Computed values

Within r²SCAN+rVV10, wurtzite AlN with Mg on 8.33% of the cation sites and Si on 8.33% of the cation sites ((0001) film at 0% biaxial strain, one quasi-random Al40Mg4Si4N48 cell) is found to have an average Born effective charge of Al perpendicular to the c axis of 2.54 e, an average Born effective charge of Al along the c axis of 2.69 e, an average Born effective charge of Mg perpendicular to the c axis of 1.81 e, an average Born effective charge of Mg along the c axis of 1.95 e, an average Born effective charge of Si perpendicular to the c axis of 3.09 e and an average Born effective charge of Si along the c axis of 3.22 e.
The recoil ejection of Cl from the surface of pristine TiN(100) after an uptake of 1.4 Cl atoms nm⁻² (kick along the outward normal to the Cl atom, which has 1 Cl-Ti bond to the surface and is outermost, 0.71 nm² cell at 0 K, one trajectory after a recoil of 4.477 eV) was studied in r²SCAN molecular dynamics (remark: the fragment may still share charge with the slab where its flight was stopped), where its local magnetic moment in the atomic spheres of the Cl at 10.5 fs equals 0.00 μB, its local magnetic moment in the atomic spheres of the Cl at 22.88 fs equals 0.00 μB, its local magnetic moment in the atomic spheres of the Cl at 37.06 fs equals 0.00 μB, its local magnetic moment in the atomic spheres of the Cl at 50.33 fs equals 0.00 μB and its local magnetic moment in the atomic spheres of the Cl at 67.17 fs equals 0.00 μB.
Within optB88-vdW//rev-vdW-DF2, the surface reaction CCHCHCHCHCC(ads) + O(ads) → CCCHCHCHCC(ads) + OH(ads) on Mo(110) (remark: not checked against measurements) is found to have a reaction energy for separately adsorbed reactants and products of 0.96 eV.
Within B2GP-PLYP-D3(BJ)//ωB97X-D3(BJ), the gas-phase ion-pair formation e⁻ + SiH(NEt2) → SiH⁻ + NEt2⁺ (rearranged) + e⁻ (remark: not checked against measurements) is found to have a thermochemical threshold at 0 K of 7.96 eV.